First-principles data

Task: estimate the r2SCAN meta-GGA result for NbCoH3 (space group Cmcm).
Answer: D_calc 7.23 g/cc, energy above the lowest-energy combination of other phases 29 meV per atom, cohesive energy 3.77 eV/atom and density of states at the Fermi level 0.34 per eV per atom

Task: estimate the r2SCAN meta-GGA result for NaGa2H7 (space group C2/c, no. 15).
Answer: net spin moment 0.0 μB/atom